{"compound": "copper aluminum disulfide (110)/cubic lanthanum aluminate (110) heterostructure", "method": "r2SCAN+rVV10 with HSE06 band edges", "VBM of the film relative to the substrate [eV]": 2.74, "CBM of the film relative to the substrate [eV]": 1.01}
{"compound": "sodium telluride (110)/CaGeN2(110) heterostructure", "method": "r2SCAN+rVV10 with HSE06 band edges", "VBM of the film relative to the substrate [eV]": -0.226, "CBM of the film relative to the substrate [eV]": -1.52}
{"compound": "gallium fluoride (0001)/rhodium trifluoride (0001) heterostructure, coincidence cell 4", "method": "r2SCAN+rVV10 with HSE06 band edges", "VBM of the film relative to the substrate [eV]": -3.11, "CBM of the film relative to the substrate [eV]": 1.45}
{"compound": "P-3m1 TiS2(0001) on C2/m MnPS3(001)", "method": "r2SCAN+rVV10 with HSE06 band edges", "VBM of the film relative to the substrate [eV]": 0.578, "CBM of the film relative to the substrate [eV]": -1.80}
{"compound": "tin dioxide (100)/cadmium telluride (110) heterostructure", "method": "r2SCAN+rVV10 with HSE06 band edges", "VBM of the film relative to the substrate [eV]": -2.52, "CBM of the film relative to the substrate [eV]": -0.958}
{"compound": "indium arsenide (110)/tin selenide (100) (Pnma) heterostructure", "method": "r2SCAN+rVV10 with HSE06 band edges", "VBM of the film relative to the substrate [eV]": 0.322, "CBM of the film relative to the substrate [eV]": -0.370}
{"compound": "F-43m GaAs(110) on Pm-3m SrTiO3(100), fit 3", "method": "r2SCAN+rVV10 with HSE06 band edges", "VBM of the film relative to the substrate [eV]": 2.32, "CBM of the film relative to the substrate [eV]": 0.294, "expt.": "the interface of GaAs with SrTiO3: valence band offset 2.5 eV (GaAs's edge is the higher, film, oxide grown by MBE, XPS), conduction band offset 0.6 eV (in size, MBE film, XPS)"}
{"compound": "barium tungstate (001)/sodium chloride (100) heterostructure", "method": "r2SCAN+rVV10 with HSE06 band edges", "VBM of the film relative to the substrate [eV]": -0.232, "CBM of the film relative to the substrate [eV]": -0.701}
{"compound": "phosphorus pentoxide (100)/cubic strontium zirconate (110) heterostructure", "method": "r2SCAN+rVV10 with HSE06 band edges", "VBM of the film relative to the substrate [eV]": -2.39, "CBM of the film relative to the substrate [eV]": 0.373}
{"compound": "zirconium diselenide (0001)/bismuth dioxide (111) heterostructure", "method": "r2SCAN+rVV10 with HSE06 band edges", "VBM of the film relative to the substrate [eV]": 1.60, "CBM of the film relative to the substrate [eV]": 0.132}
{"compound": "barium zirconate (100)/barium stannate (100) heterostructure", "method": "r2SCAN+rVV10 with HSE06 band edges", "VBM of the film relative to the substrate [eV]": 0.174, "CBM of the film relative to the substrate [eV]": 2.27}
{"compound": "magnesium silicide (111)/MgBe2N2(0001) heterostructure", "method": "r2SCAN+rVV10 with HSE06 band edges", "VBM of the film relative to the substrate [eV]": 2.33, "CBM of the film relative to the substrate [eV]": -2.56}
{"compound": "Fm-3m RbCl(100) on P63/mmc BaNiO3(11-20)", "method": "r2SCAN+rVV10 with HSE06 band edges", "VBM of the film relative to the substrate [eV]": -0.573, "CBM of the film relative to the substrate [eV]": 2.52}
{"compound": "gallium(II) sulfide (0001)/silicon disulfide (100) heterostructure", "method": "r2SCAN+rVV10 with HSE06 band edges", "VBM of the film relative to the substrate [eV]": 0.818, "CBM of the film relative to the substrate [eV]": -0.781}
{"compound": "gallium fluoride (0001)/rhombohedral gallium oxide (0001) heterostructure, coincidence cell 2", "method": "r2SCAN+rVV10 with HSE06 band edges", "VBM of the film relative to the substrate [eV]": -3.24, "CBM of the film relative to the substrate [eV]": -0.108}
{"compound": "sodium chloride (100)/RbYS2(10-11) heterostructure", "method": "r2SCAN+rVV10 with HSE06 band edges", "VBM of the film relative to the substrate [eV]": -2.22, "CBM of the film relative to the substrate [eV]": 1.24}
{"compound": "magnesium chloride (0001)/MgPSe3(0001) heterostructure", "method": "r2SCAN+rVV10 with HSE06 band edges", "VBM of the film relative to the substrate [eV]": -2.38, "CBM of the film relative to the substrate [eV]": 1.62}
{"compound": "R-3 CaSnO3(0001) on P42/mnm SnO2(101)", "method": "r2SCAN+rVV10 with HSE06 band edges", "VBM of the film relative to the substrate [eV]": 0.995, "CBM of the film relative to the substrate [eV]": 2.95}
{"compound": "P63/mmc MoSe2(0001) on C2/m NiPS3(001)", "method": "r2SCAN+rVV10 with HSE06 band edges", "VBM of the film relative to the substrate [eV]": 1.49, "CBM of the film relative to the substrate [eV]": -0.104}
{"compound": "magnesium bromide (0001)/barium orthovanadate (0001) heterostructure", "method": "r2SCAN+rVV10 with HSE06 band edges", "VBM of the film relative to the substrate [eV]": -2.26, "CBM of the film relative to the substrate [eV]": -2.14}
{"compound": "P-3m1 Ge2Sb2Te5(0001) on F-43m BeSe(110)", "method": "r2SCAN+rVV10 with HSE06 band edges", "VBM of the film relative to the substrate [eV]": 1.76, "CBM of the film relative to the substrate [eV]": -1.24}
{"compound": "P-3m1 MgCl2(0001) on P-3m1 SnS2(0001)", "method": "r2SCAN+rVV10 with HSE06 band edges", "VBM of the film relative to the substrate [eV]": -1.72, "CBM of the film relative to the substrate [eV]": 3.00}
{"compound": "cesium hexachloroplumbate(IV) (110)/bismuth stannate (110) heterostructure", "method": "r2SCAN+rVV10 with HSE06 band edges", "VBM of the film relative to the substrate [eV]": -1.33, "CBM of the film relative to the substrate [eV]": -2.42}
{"compound": "barium sulfide (100)/iron monosilicide (100) heterostructure, coincidence cell 3", "method": "r2SCAN+rVV10 with HSE06 band edges", "VBM of the film relative to the substrate [eV]": -1.48, "CBM of the film relative to the substrate [eV]": 0.126}